lanthanum osmium copper bromide (La5Os4Cu4Br2) (space group P-3m1) by GGA-PBE -> formation energy -0.48 eV per atom